Calculated properties

monoclinic LaYCo$_{4}$Au$_{4}$As$_{4}$ (space group Pm), -1% uniaxial strain along [100]; DFT (PBEsol); mean density of states in a window of roughly ±0.4 eV centred on E$_{F}$: 0.767 states/eV per atom; spin polarisation in the vicinity of the Fermi level: -13.52 %; maximum spin magnetic moment on a single atom: 0.439 μ_B; energy difference ΔE with respect to the unstrained lattice: 0.554 meV per atom; σ$_{uniaxial}$ (tensile > 0): -1.073 GPa
rhombohedral GeTe, +3% biaxial strain in the (0001) plane, other dimensions held; MACE-MPA-0 (machine-learned potential) (remark: without LO-TO splitting); highest-frequency Γ mode without LO–TO splitting: 144 cm^-1 [experiment: unstrained GeTe (rhombohedral, R3m): highest zone-centre phonon = 123 cm⁻¹ (A1 mode, Raman)]
orthorhombic LaZn$_{2}$ (space group Imma); DFT (PBE); mean density of states in a window of roughly ±0.2 eV centred on E$_{F}$: 0.848 states/eV per atom
trigonal Li$_{2}$Mn$_{6}$HgO$_{12}$ (space group P$\bar{3}$); PBE+U; E$_{form}$: -1.85 eV per atom
InSe, 2D slab; HSE06@PBE; computed E$_{g}$: 2.04 eV
rhombohedral Al$_{2}$PAs (space group R3m), -1% biaxial strain in the (0001) plane; DFT (PBEsol); static dielectric constant: 10.9
monoclinic Ni$_{3}$GeSi$_{2}$ (space group Pm), +2% uniaxial strain along [001]; DFT (r2SCAN); maximum distance from Ni to its first-shell neighbors: 2.758 angstrom; mean transverse strain ε$_{trans}$: -0.904 %
orthorhombic SrNi$_{2}$O$_{4}$ (space group Pnma); PBE+U; magnetization M: 0.29 μB/atom